Computed values

Formula	Space group	Method	Magnetic polarization J [T]
MgMn₆Nb₄O₁₈	P3	r2SCAN+U	0.068